Computed values

1. hydroxylated monoclinic ZrO2(-111), with 4.5 bridging OH per nm², carrying the product of O-H* + RuCpEt(CO)2 → O-RuEt(CO)2* + CpH, reaction RuEt(CO)2* + H2 → RuH(CO)2* + C2H6, 1.33 nm² cell: ωB97M-V//r2SCAN+rVV10 (remark: not checked against measurements; a higher saddle may lie on the way; the reference surface relaxed to a lower form) activation barrier relative to the adsorbed state 0.53 eV, ETS − E(separated reactants) 0.43 eV
2. Si(100)-(2×1), with one H on each dimer atom, carrying the product of Si-H* + Ru(cymene)(chd) → Si-Ru(cymene)(chd·H)*, reaction Ru(cymene)(chd·H)* + H2 → Ru(chd·H)(H2)* + cymene (with further changes of bonds), 1.18 nm² cell: HSE06-D3(BJ)//r2SCAN+rVV10 (remark: not checked against measurements; a lower path may exist; the precursor's own reaction is doubtful) activation barrier relative to the adsorbed state 1.23 eV, ETS − E(separated reactants) 1.14 eV
3. W native oxide, modeled as a-WO₃ with 4.1 OH/nm², reaction C2H3O2* + H2 → AcOH + H* at a full inhibitor layer of acetic acid (bound by AcOH + OH* → C2H3O2* + H2O; 3.4 per nm²), 1.46 nm² cell: rev-vdW-DF2//r2SCAN+rVV10 (remark: r2SCAN+rVV10 missed its lab check on layers' densities and losses; from a constrained structure, not a true saddle; one patch of a glass that a learned potential made; the reference surface relaxed to a lower form) activation barrier relative to the adsorbed state 1.10 eV, ETS − E(separated reactants) 0.98 eV
4. bare TiN(100), reaction Mo(CO)6 → Mo(CO)5* + CO* at a full inhibitor layer of butanethiol (bound by BuSH → C4H9S* + ½ H2; 5.6 per nm²), 1.78 nm² cell: optB88-vdW//r2SCAN+rVV10 (remark: not checked against measurements; from a constrained structure, not a true saddle; its electronic state is in doubt; the reference layer relaxed to a lower form) activation barrier relative to the adsorbed state 5.16 eV
5. clean Pt(111), reaction C4H9S* + H2 → BuSH + H* at a full inhibitor layer of butanethiol (bound by BuSH → C4H9S* + ½ H2; 5.4 per nm²), 1.67 nm² cell: r2SCAN+rVV10 (remark: this method missed its lab check on layers' densities and losses; a lower path may exist; the reference surface relaxed to a lower form) activation barrier relative to the adsorbed state 0.72 eV, ETS − E(separated reactants) 0.70 eV, greatest barrier out of a local minimum on the reaction path 0.79 eV
6. clean Co(0001), reaction Si(nPr)(OMe)3 → Si(nPr)(OMe)2* + OMe* (Si(nPr)(OMe)3 = trimethoxy(propyl)silane), 1.47 nm² cell: rev-vdW-DF2//r2SCAN+rVV10 (remark: r2SCAN+rVV10 missed its lab check on barriers; a higher saddle may lie on the way; a lower path may exist) activation barrier relative to the adsorbed state 0.93 eV, ETS − E(separated reactants) -0.24 eV
7. clean Cu(111), reaction RuO4 → RuO4* (between the inhibitors) at a full inhibitor layer of thiophene (bound by thiophene → C4H3S* + ½ H2; 4.7 per nm²), 1.48 nm² cell: rev-vdW-DF2//r2SCAN+rVV10 (remark: not checked against measurements; the adsorbed precursor is ionized, so this holds only at about one per cell; the inhibitors move aside, over an unknown barrier; the top may be a constrained point on the way into the layer) activation barrier relative to the adsorbed state 0.61 eV
8. amorphous HfO2 with 6.7 OH per nm², carrying the product of O-H* + Ru(dmpd)2 → O-Ru(dmpd)* + Hdmpd, reaction Ru(dmpd)* + H2 → RuH(dmpd)* + H* (with that H on an atom that held the fragment), 1.19 nm² cell: ωB97M-V//r2SCAN+rVV10 (remark: not checked against measurements; one patch of a glass that a learned potential made; the precursor's own reaction is doubtful) activation barrier relative to the adsorbed state 0.92 eV, ETS − E(separated reactants) 0.55 eV
9. a-Si₃N₄ with 4.3 F/nm² and 4.3 NH/nm², reaction F* + Hf(NEtMe)4 → NEtMe* + HfF(NEtMe)3 (Hf(NEtMe)4 = tetrakis(ethylmethylamido)hafnium), 1.16 nm² cell: HSE06-D3(BJ)//r2SCAN+rVV10 (remark: r2SCAN+rVV10 missed its lab check on barriers; crowded by its periodic images; its edge-sharing tetrahedra may be unusually reactive; one patch of a glass that a learned potential made; the slab has a lower form) activation barrier relative to the adsorbed state 1.01 eV, ETS − E(separated reactants) -0.47 eV
10. amorphous InGaZnO₄ surface with an OH density of 6.9 nm⁻², reaction O-H* + MoOCl4 → O-MoOCl3* + HCl, 1.16 nm² cell: rev-vdW-DF2//r2SCAN+rVV10 (remark: r2SCAN+rVV10 missed its lab check on barriers; a higher saddle may lie on the way; an unconfirmed saddle; includes a rearrangement of the surface; one patch of a glass that a learned potential made; the adsorbed molecule has a nearly broken bond; the slab has a lower form) activation barrier relative to the adsorbed state 1.66 eV
11. clean Mo(110), reaction WCl5 → WCl4* + Cl*, 1.12 nm² cell: optB88-vdW//r2SCAN+rVV10 (remark: r2SCAN+rVV10 missed its lab check on barriers; a lower path may exist; a structure isn't fully relaxed) activation barrier relative to the adsorbed state 0.03 eV, ETS − E(separated reactants) -5.53 eV
12. clean Ru(0001), reaction C5H9O2* + H2O → tBuCOOH + OH* at a full inhibitor layer of pivalic acid (bound by tBuCOOH → C5H9O2* + ½ H2; 3.8 per nm²), 1.57 nm² cell: optB88-vdW//r2SCAN+rVV10 (remark: r2SCAN+rVV10 missed its lab check on layers' densities and losses) activation barrier relative to the adsorbed state 0.81 eV, ETS − E(separated reactants) -0.13 eV, ΔE, separated reactants → adsorbed products -0.16 eV, ΔE, separated reactants → separated products 1.05 eV, ΔE_rxn (separated reactants → separated products, surface annealed) 0.82 eV, E_des of the gaseous product 1.21 eV
13. amorphous MoO3 with 4.1 OH per nm² (a model of molybdenum's native oxide), reaction O-H* + Ru(tmm)(CO)3 → O-Ru(CO)3(tmm·H)* (Ru(tmm)(CO)3 = tricarbonyl(trimethylenemethane)ruthenium) at a full inhibitor layer of butylphosphonic acid (bound by BuPO3H2 + OH* → PC4H10O3* + H2O; 3.4 per nm²), less one molecule per cell,, 1.46 nm² cell: optB88-vdW//r2SCAN+rVV10 (remark: not checked against measurements; a structure isn't fully relaxed; from a constrained structure, not a true saddle; one patch of a glass that a learned potential made; the reference layer relaxed to a lower form) activation barrier relative to the adsorbed state 1.59 eV
14. SiO₂ (amorphous, 4.1 surface F per nm²), reaction F* + Hf(MeCp)2Me(OMe) → Me* + Hf(MeCp)2F(OMe) (Hf(MeCp)2Me(OMe) = methoxo(methyl)bis(methylcyclopentadienyl)hafnium), 1.45 nm² cell: ωB97M-V//r2SCAN+rVV10 (remark: r2SCAN+rVV10 missed its lab check on barriers; a lower path may exist; one patch of a glass that a learned potential made; the adsorbed molecule has a nearly broken bond; the slab has a lower form) activation barrier relative to the adsorbed state 1.30 eV
15. W(110), with half a layer of O in threefold hollows (2×1), reaction Ru(tmm)(CO)3 → Ru(CO)3* + tmm* (Ru(tmm)(CO)3 = tricarbonyl(trimethylenemethane)ruthenium), 1.13 nm² cell: RPBE//r2SCAN+rVV10 (remark: r2SCAN+rVV10 missed its lab check on barriers; a bond of the adsorbed molecule is much longer than in the gas; a lower, reacted state exists; a structure isn't fully relaxed; the saddle covers only part of the step; the saddle may be that of another motion) activation barrier relative to the adsorbed state 0.77 eV
16. amorphous Al₂O₃ surface with an OH density of 7.2 nm⁻², reaction C8H17S* + H2 → OctSH + H* at a full inhibitor layer of 1-octanethiol (bound by OctSH + OH* → C8H17S* + H2O; 4.5 per nm²), 1.11 nm² cell: optB88-vdW//r2SCAN+rVV10 (remark: r2SCAN+rVV10 missed its lab check on layers' densities and losses; one patch of a glass that a learned potential made; the slab has a lower form) activation barrier relative to the adsorbed state 1.53 eV, ETS − E(separated reactants) 1.45 eV, ΔE, separated reactants → adsorbed products 0.76 eV, ΔE, separated reactants → separated products 2.07 eV, E_des of the gaseous product 1.31 eV
17. bare cubic TaN(100), distorted, reaction aniline → NHPh* + H* (by N-H scission, on the surface's metal atoms), 1.54 nm² cell: r2SCAN+rVV10 (remark: this method missed its lab check on barriers; a structure isn't fully relaxed; the ideal slab's distortion is peculiar to this cell) activation barrier relative to the adsorbed state 1.58 eV, ETS − E(separated reactants) -0.79 eV
18. amorphous TiO₂ surface with 4.1 OH per nm², after Ru(cymene)(chd) adsorption via H transfer from O-H* to chd, giving O-Ru(cymene)(chd·H)*, reaction Ru(cymene)(chd·H)* + H2 → RuH(cymene)* + chd·H2, 1.46 nm² cell: optB88-vdW//r2SCAN+rVV10 (remark: not checked against measurements; a lower path may exist; an approximate top, which may be no true saddle; one patch of a glass that a learned potential made) activation barrier relative to the adsorbed state 1.14 eV, ETS − E(separated reactants) 1.03 eV
19. disordered RuO2 layer on Ru(0001), with 3.8 OH per nm² (a model of ruthenium's native oxide), reaction RuCpEt(CO)2 → C9H9O2Ru* + H* (by C-H scission; RuCpEt(CO)2 = dicarbonyl(cyclopentadienyl)(ethyl)ruthenium), 1.57 nm² cell: optB88-vdW//r2SCAN+rVV10 (remark: r2SCAN+rVV10 missed its lab check on barriers; its electronic state is in doubt; one patch of a glass that a learned potential made) activation barrier relative to the adsorbed state 0.65 eV, ETS − E(separated reactants) -0.44 eV
20. bare WC(0001), ending in W, reaction HfCp(NMe2)3 → C11H22HfN3* + H* (by C-H scission; HfCp(NMe2)3 = (cyclopentadienyl)tris(dimethylamido)hafnium), 0.88 nm² cell: optB88-vdW//r2SCAN+rVV10 (remark: r2SCAN+rVV10 missed its lab check on barriers; crowded by its periodic images) activation barrier relative to the adsorbed state 0.58 eV, ETS − E(separated reactants) -2.55 eV